{"compound": "Sr2InBiP", "space_group": "P21/m", "method": "r2SCAN+rVV10", "Sr 4d partial density of states at the Fermi level per eV per Sr atom": 0.28, "In 5s partial density of states at the Fermi level per eV per In atom": 0.14, "In 5p partial density of states at the Fermi level per eV per In atom": 0.51, "Bi 6s partial density of states at the Fermi level per eV per Bi atom": 0.016, "Bi 6p partial density of states at the Fermi level per eV per Bi atom": 0.47, "P 3p partial density of states at the Fermi level per eV per P atom": 0.24}
{"compound": "Sr2AlRhO6", "space_group": "Fm-3m, #225", "method": "r²SCAN", "magnetic moment [μ_B/atom]": 0.0}
{"compound": "ordered BeTe0.5Se0.5", "space_group": "I-42d, #122", "method": "r²SCAN", "EFG tensor eigenvalue Vzz for Be [×10²¹ V/m²]": -0.022, "ηQ(Be)": 0.52, "absolute value of eQV_zz/h at the beryllium nucleus [MHz]": 0.028, "highest-frequency Be NQR line [MHz]": 0.015, "EFG tensor eigenvalue Vzz for Te [×10²¹ V/m²]": -2.13, "ηQ(Te)": 0.00}
{"compound": "NaCaSb", "space_group": "P-62m", "method": "r2SCAN+rVV10", "average volume per atom [A^3/atom]": 29}
{"compound": "La2Nb3O8S2", "space_group": "Pnnm", "method": "r²SCAN", "mean La Bader volume [Å^3]": 18.0, "mean Nb Bader volume [Å^3]": 10.3, "mean O Bader volume [Å^3]": 13.0, "mean S Bader volume [Å^3]": 26.6}
{"compound": "NaAcTe2", "space_group": "R-3m, #166", "method": "r2SCAN+rVV10", "theoretical smallest same-k valence-to-conduction gap with SOC [eV]": 2.33}
{"compound": "Hf2CuGa2", "space_group": "C2/m, #12", "method": "r²SCAN", "Re εr at 633 nm wavelength": -0.74, "ε″(633 nm)": 16}
{"compound": "Tl2NpTe3", "space_group": "C2/m, #12", "method": "r2SCAN+rVV10", "electron DOS effective mass [m_e]": 12, "effective density of states in the conduction band at room temperature [per cm³]": 1e+21, "energy separation to the next conduction band of the same spin [eV]": 0.00, "mh [m_e]": 0.46, "DOS effective mass m*_DOS (holes) [m_e]": 1.1, "effective density of states for holes at room temperature [per cm³]": 2.7e+19}